- Pd4CuAuSn4 (space group C2/m): OFR2 (remark: doubtful: it includes the strain energy of another functional's geometry) formation energy referenced to the P-3m1 phases of Pd2AuSn2 and Pd2CuSn2 3.419 meV atom⁻¹